At the r2SCAN+rVV10 level, a loss peak (mostly the antisymmetric N-H stretch of weakly hydrogen-bonded NH2 bonded to Si) in the infrared difference spectrum (after less before, reacting groups only, field normal to the surface, 20 cm-1 line width) of the step N-H* + SiMe3Cl → N-SiMe2Cl* + CH4 on β-Si3N4(0001) with 6.0 NH2/nm² and 6.0 NH/nm² (1.5 nm² surface cell) (remark: not checked against measurements; the product may have lower forms) shows a per-cell reduction in infrared intensity I_IR, from peak height as a single-line equivalent of 5.8 km/mol.

At the r2SCAN+rVV10 level, a loss peak (mostly the O-H stretch of OH bonded to Si) in the infrared difference spectrum (after less before, reacting groups only, field normal to the surface, 20 cm-1 line width) of the step O-H* + HfCl4 → O-HfCl3* + HCl on dried a-SiO2 with strained, exposed Si and 1.4 × 10¹⁴ free OH groups per cm² (1.5 nm² surface cell) (remark: not checked against measurements; one small patch, and a learned potential made the glass; the product may have lower forms) shows a per-cell reduction in infrared intensity I_IR, from peak height as a single-line equivalent of 5.3 km/mol.

According to r2SCAN+rVV10, a loss peak (mostly the Si-H stretch of SiH bonded to three Si) in the infrared difference spectrum (after less before, reacting groups only, field normal to the surface, 20 cm-1 line width) of the step H* + Cl* → HCl(g) (at neighbouring atoms of two dimers in one row (Si-H and Ge-Cl)) on otherwise clean Si(001)-(2×1) surface (2.4 nm² surface cell) (remark: not checked against measurements; this method's intensities are noisy on Si and Ge, and weak ones by twofold or more; the product may have lower forms) has a per-cell reduction in infrared intensity I_IR, from peak height as a single-line equivalent of 8.1 km/mol.